Calculated properties

crystal; case; method; remark; Bader charge of Hf (ground state) [e]; Bader charge of Hf (with the core hole, counting its charge) [e]; range of the initial-state Hf 4f7/2 shifts over the like atoms (highest less lowest) [eV]
OH-terminated m-HfO2(-111) (terminal OH: 2.3 nm⁻², bridging OH: 2.3 nm⁻²); "surface Hf atom (bonded to 6 O, and to N of the adsorbate; 1.8 Å below the adsorbate-free surface's top heavy atom; one of 2 alike) beside the adsorbed product of the step O-H* + ZrCp(NMe2)3 → O-Zr(C5H5)(NMe2)2* + HNMe2, coverage 0.76 per nm²"; r²SCAN on r²SCAN+rVV10 geometries; the product may have lower forms; 2.64; 2.76; 0.12